Simulation summary

Formula  Space group  System  Functional  Remark  Result
WSi2  I4/mmm  Pt migration by the interstitial mechanism  RPBE on r2SCAN geometries  not checked against measurements; may not be converged with the cell's size  solution energy at the highest saddle (against bulk Pt) 7.34 eV
ZrB2  P6/mmm, hexagonal  cobalt hopping between interstitial positions  optB86b-vdW on r2SCAN geometries  not checked against measurements; may not be converged with the cell's size  solution energy at the highest saddle (against bulk Co) 7.52 eV